Calculated properties

| Crystal | Space group | Method | Remark | Result | experiment |
|---|---|---|---|---|---|
| TiSiO4 | P63mc, No. 186 | GGA-PBEsol | - | one-third of the trace of the high-frequency dielectric tensor 2.595; isotropically averaged refractive index n(λ → ∞) 1.611; extraordinary minus ordinary refractive index 0.004 | - |
| ZnAl2O4 | Cmcm, No. 63 | GGA-PBEsol | - | one-third of the trace of the high-frequency dielectric tensor 3.804; isotropically averaged refractive index n(λ → ∞) 1.950 | ZnAl2O4 (Fd-3m): refractive index = 1.78 (single crystal, at 589 nm, 298 K) |
| WSe3O12 | R-3 | EV93 | - | one-third of the trace of the high-frequency dielectric tensor 6.981; isotropically averaged refractive index n(λ → ∞) 2.642 | - |
| InGa2Al2P5 | I-4m2 | r2SCAN+D3(BJ)-ATM | - | one-third of the trace of the high-frequency dielectric tensor 8.530; isotropically averaged refractive index n(λ → ∞) 2.921 | - |
| ordered In0.4Ga0.4Al0.2N | C2, No. 5 | GGA-PBEsol | doubtful | one-third of the trace of the high-frequency dielectric tensor 6.771; isotropically averaged refractive index n(λ → ∞) 2.602 | - |
| CdHgMg4S4Se2 | Pm, No. 6 | GGA-PBEsol | doubtful | one-third of the trace of the high-frequency dielectric tensor 5.666; isotropically averaged refractive index n(λ → ∞) 2.380 | - |
| Fr2Cs2CuBr3 | Cmmm, No. 65 | GGA-PBEsol | - | one-third of the trace of the high-frequency dielectric tensor 3.185; isotropically averaged refractive index n(λ → ∞) 1.785 | - |
| ordered Sr0.75Ca0.25Se | Pm-3m, No. 221 | GGA-PBEsol | - | one-third of the trace of the high-frequency dielectric tensor 5.528; isotropically averaged refractive index n(λ → ∞) 2.351; extraordinary minus ordinary refractive index 0.000 | - |
| Hg3STe2 | C2, No. 5 | GGA-PBEsol | doubtful | one-third of the trace of the high-frequency dielectric tensor 14.44; isotropically averaged refractive index n(λ → ∞) 3.800 | - |
| BeCd3Te3Se | R3m, No. 160 | GGA-PBEsol | doubtful | one-third of the trace of the high-frequency dielectric tensor 8.446; isotropically averaged refractive index n(λ → ∞) 2.906 | - |
| Rb2ZrBr5Cl | I4mm | GGA-PBEsol | - | one-third of the trace of the high-frequency dielectric tensor 3.563; isotropically averaged refractive index n(λ → ∞) 1.888; extraordinary minus ordinary refractive index -0.034 | - |
| MgPbS2 | R-3m, No. 166 | N12 | - | one-third of the trace of the high-frequency dielectric tensor 8.325; isotropically averaged refractive index n(λ → ∞) 2.885 | - |